First-principles data

Task: estimate the DFT (r2SCAN) result for an O atom (bonded to 2 Ga and 1 Zn at 1.81 to 2.01 Å) in amorphous InGaZnO4 with a low mass density of 5.53 g cm⁻³ (defect-free, quenched sample 6) (remark: such values missed their lab check; a learned potential made the glass).
Answer: ¹⁷O quadrupole coupling constant (C_Q) 4.81 MHz and EFG asymmetry parameter η 0.43